PbHg4SSe4 [R3m] by HSE => electronic density of states near the Fermi level (within about 0.2 eV) 0.173 states/eV per atom
Ru$_3$PtNiAl$_5$ [#99] by optPBE-vdW => electronic density of states near the Fermi level (within about 0.2 eV) 0.408 states/eV per atom